First-principles data

According to HSE06 on r2SCAN geometries, a metal with a share of the trapped electrons at an O vacancy holding one H (charge -1; with two electrons trapped on metals) in a-GaZnO (Ga:Zn = 5:1) (remark: such values missed their lab check; a learned potential made the glass; some sites include a lasting rearrangement of the glass) has a mean absolute ⁷¹Ga NQCC (C_Q) across 52 sites where that atom is Ga of 24.9 MHz, a lowest gallium-71 quadrupolar coupling magnitude C_Q across 52 sites where the atom is gallium of 13.3 MHz, a magnitude of the strongest ⁷¹Ga NMR quadrupolar coupling C_Q among 52 such Ga sites of 40.4 MHz, a site-to-site variation (1σ) in the magnitude of the ⁷¹Ga nuclear quadrupole coupling constant C_Q among 52 gallium sites of 6.2 MHz, a mean absolute quadrupolar coupling constant C_Q (e²qQ/h) of ⁷¹Ga over the 38 sites with 3 O neighbours of 25.5 MHz and a mean absolute quadrupolar coupling constant C_Q (e²qQ/h) of ⁷¹Ga over the 7 sites with 3 O and 1 H neighbours of 26.2 MHz.

At the r2SCAN meta-GGA level, the nearest metal to an H on metal at an O vacancy holding two H (charge +2) in a-GaZnO (Ga:Zn = 1:5) (remark: such values missed their lab check; a learned potential made the glass; some sites include a lasting rearrangement of the glass) shows a mean absolute ⁷¹Ga NQCC (C_Q) across 4 sites where that atom is Ga of 9.9 MHz, a lowest gallium-71 quadrupolar coupling magnitude C_Q across 4 sites where the atom is gallium of 7.3 MHz, a magnitude of the strongest ⁷¹Ga NMR quadrupolar coupling C_Q among 4 such Ga sites of 13.5 MHz and a site-to-site variation (1σ) in the magnitude of the ⁷¹Ga nuclear quadrupole coupling constant C_Q among 4 gallium sites of 2.9 MHz.